DFT results

MACE-MPA-0 (machine-learned potential) run on triclinic CdZnBe10O12 (P1), (010)-plane biaxial strain: +3%, cell clamped out of plane finished: energy relative to the unstrained cell = 17.73 meV/atom, mean in-plane stress, positive in tension = 10.84 GPa
MACE-MPA-0 (machine-learned potential) run on tetragonal ordered W0.5Mo0.5O3 (P4mm), -2% (001) biaxial strain finished: energy relative to the unstrained cell = 13.23 meV/atom, mean in-plane stress, positive in tension = -7.119 GPa
WC run on monoclinic AlScIn2N4 (Cm), uniaxial ε_[100] = +2%, ε⊥ = 0 finished: energy relative to the unstrained cell = 3.872 meV/atom, uniaxial stress, positive in tension = 4.372 GPa
r2SCAN+D3(BJ) run on 2H-tin(IV) sulfide (P-3m1), -2.4% (0001) biaxial strain finished: energy relative to the unstrained cell = 14.98 meV/atom, mean in-plane stress, positive in tension = -4.362 GPa
rigid-ion Morse (force field) run on trigonal Al3ScO6 (P-3m1), -1% (0001) biaxial strain finished: energy relative to the unstrained cell = 2.532 meV/atom, mean in-plane stress, positive in tension = -4.335 GPa
GGA-PBE run on rhombohedral manganese monoxide (MnO) (R-3m), (0001)-plane biaxial strain: -3%, cell clamped out of plane finished: energy relative to the unstrained cell = 24.24 meV/atom, mean in-plane stress, positive in tension = -12.55 GPa
Tersoff (force field) run on rhombohedral GeSi13 (R3m), -2% (0001) biaxial strain finished: energy relative to the unstrained cell = 10.95 meV/atom, mean in-plane stress, positive in tension = -4.433 GPa
SevenNet-0 (machine-learned potential) run on monoclinic Ge3N2P2 (Pm), -2% (001) biaxial strain finished: energy relative to the unstrained cell = 3.468 meV/atom, mean in-plane stress, positive in tension = -1.662 GPa
GGA-PBE run on MgScAlO4 (R3m), +1% biaxial strain in the (0001) plane finished: energy relative to the unstrained cell = 1.802 meV/atom, mean in-plane stress, positive in tension = 2.780 GPa
MACE-MPA-0 (machine-learned potential) run on orthorhombic Au4Zr (Pnma), applied [100]–[010] shear of +2.25% finished: energy relative to the unstrained cell = 0.939 meV/atom, shear stress = 0.724 GPa
PET-MAD-S 1.6 (machine-learned potential) run on monoclinic NbLaBa2O6 (C2/m), -1% (100) biaxial strain finished: energy relative to the unstrained cell = 2.797 meV/atom, mean in-plane stress, positive in tension = -2.762 GPa
r2SCAN meta-GGA run on boron nitride (BN), isolated sheet, +2.4% in-plane biaxial strain finished: energy relative to the unstrained cell = 33.30 meV/atom, mean in-plane stress, positive in tension = 7.904 N/m
PET-MAD-S 1.6 (machine-learned potential) run on NbHfSe4, isolated sheet, +1% in-plane uniaxial strain perpendicular to the shortest lattice vector finished: energy relative to the unstrained cell = 0.710 meV/atom, uniaxial stress, positive in tension = 0.599 N/m
r2SCAN meta-GGA run on pyrochlore lanthanum dititanate, (001)-plane biaxial strain: +2%, cell clamped out of plane finished: energy relative to the unstrained cell = 13.38 meV/atom, mean in-plane stress, positive in tension = 7.958 GPa
rigid-ion Morse (force field) run on Li2TiO3 (C2/c), -2.4% biaxial strain in the (001) plane finished: energy relative to the unstrained cell = 9.301 meV/atom, mean in-plane stress, positive in tension = -7.310 GPa
SevenNet-0 (machine-learned potential) run on orthorhombic lithium orthotitanate (Li4TiO4) (Cmcm), applied [001]–[010] shear of +4.5% finished: energy relative to the unstrained cell = 2.607 meV/atom, shear stress = 1.800 GPa
GFN1-xTB (tight binding) run on zinc-blende indium(III) phosphide (F-43m), -1.2% (110) biaxial strain finished: energy relative to the unstrained cell = 2.678 meV/atom, mean in-plane stress, positive in tension = -1.352 GPa
DFT-LDA run on ZrSnSe4 (P2/m), +3% biaxial strain in the (100) plane finished: energy relative to the unstrained cell = 13.01 meV/atom, mean in-plane stress, positive in tension = 2.822 GPa
LAK run on orthorhombic PbSn2Si (Pmm2), -0.75% (001) biaxial strain finished: energy relative to the unstrained cell = 0.856 meV/atom, mean in-plane stress, positive in tension = -0.527 GPa
MACE-MPA-0 (machine-learned potential) run on monoclinic Ti3HfGe2Si6 (P2), +1.5% (001) biaxial strain finished: energy relative to the unstrained cell = 6.074 meV/atom, mean in-plane stress, positive in tension = 4.140 GPa
PET-OMat-S (machine-learned potential) run on monoclinic Si2CGe (Cm), -1.2% (010) biaxial strain finished: energy relative to the unstrained cell = 3.562 meV/atom, mean in-plane stress, positive in tension = -3.046 GPa
PET-MAD-S 1.6 (machine-learned potential) run on β-Zr2N2S, [1-100] axis strained uniaxially by -3% finished: energy relative to the unstrained cell = 6.416 meV/atom, uniaxial stress, positive in tension = -4.634 GPa
MACE-MPA-0 (machine-learned potential) run on tetragonal NiFeB2 (I-4m2), -1.5% (110) biaxial strain finished: energy relative to the unstrained cell = 5.406 meV/atom, mean in-plane stress, positive in tension = -7.656 GPa
SevenNet-l3i5 (machine-learned potential) run on monoclinic Zn2CdMgO4 (Pm), -0.8% (001) biaxial strain finished: energy relative to the unstrained cell = 0.778 meV/atom, mean in-plane stress, positive in tension = -1.154 GPa